{"formula": "triclinic C8H20AlNO", "sg": "P-1, triclinic", "xc": "r2SCAN+rVV10", "compression modulus [GPa]": 11}
{"formula": "SrPdAu2Ge", "sg": "Imm2", "xc": "r2SCAN", "compression modulus [GPa]": 86}
{"formula": "orthorhombic Ca-Ag-Al compound CaAgAl3", "sg": "Cmcm, orthorhombic", "xc": "r2SCAN", "compression modulus [GPa]": 70}
{"formula": "tetragonal La-Pt-Ga compound LaPtGa5", "sg": "P4/mmm, tetragonal", "xc": "r2SCAN", "compression modulus [GPa]": 85}
{"formula": "LiInI4", "sg": "P21/c", "xc": "r2SCAN+rVV10", "compression modulus [GPa]": 12}
{"formula": "tetragonal Ca-Cu-In compound Ca4CuIn3", "sg": "P4/mmm, tetragonal", "xc": "r2SCAN", "compression modulus [GPa]": 39}
{"formula": "orthorhombic Ba2SnSb2 (barium tin antimonide)", "sg": "Cmc2_1, orthorhombic", "xc": "r2SCAN+rVV10", "compression modulus [GPa]": 32}
{"formula": "hexagonal Y-Pd-Zn compound YPd2Zn3", "sg": "P6/mmm, hexagonal", "xc": "r2SCAN", "compression modulus [GPa]": 118}
{"formula": "LaNiAgGe2", "sg": "I-4m2", "xc": "r2SCAN", "compression modulus [GPa]": 102}
{"formula": "orthorhombic Sc-Ir-Al compound Sc3Ir4Al", "sg": "Pmmm, orthorhombic", "xc": "r2SCAN", "compression modulus [GPa]": 194}
{"formula": "orthorhombic Y-Rh-Cu compound YRhCu4", "sg": "Cmmm, orthorhombic", "xc": "r2SCAN", "compression modulus [GPa]": 141}
{"formula": "monoclinic B2CuO6Sr2", "sg": "C2/m, monoclinic", "xc": "r2SCAN", "compression modulus [GPa]": 80}
{"formula": "YAuGe", "sg": "P63mc", "xc": "r2SCAN", "compression modulus [GPa]": 101}
{"formula": "orthorhombic Ba2MgP2 (barium magnesium phosphide)", "sg": "Cmc2_1, orthorhombic", "xc": "r2SCAN+rVV10", "compression modulus [GPa]": 42}
{"formula": "monoclinic BaBiMgF7 (barium bismuth magnesium fluoride)", "sg": "P2_1/c, monoclinic", "xc": "r2SCAN", "compression modulus [GPa]": 48}
{"formula": "monoclinic Cl2NbS2", "sg": "C2/m, monoclinic", "xc": "r2SCAN+rVV10", "compression modulus [GPa]": 31}